Calculated properties

Task: estimate the ωB97M-V//r²SCAN+rVV10 result for the reaction AlBr* + F* + SiBr4(g) → AlBr2* + SiFBr3(g) at a top Al atom (originally bonded to 5 F) on α-AlF3(11-20) surface (1.39 nm² slab cell) (remark: not checked against measurements; a state may be metastable).
Answer: reaction energy of the ligand's uptake 0.23 eV